{"compound": "Y₄PdSn₃", "space_group": "Pmm2", "method": "r²SCAN", "electrons per atom (filled shells, Sn 5p)": 3.0, "band centre from the Fermi level (filled shells, Sn 5p) [eV]": -2.33}
{"compound": "Ba2La2NiTe2O12", "space_group": "R-3", "method": "r²SCAN+U shifted to the HSE06 gap", "refractive index at long wavelengths": 1.99, "electronic permittivity": 3.97, "refractive index at 589 nm": 2.03, "birefringence at long wavelengths": 0.044, "birefringence at 589 nm": 0.048, "Abbe number": 39}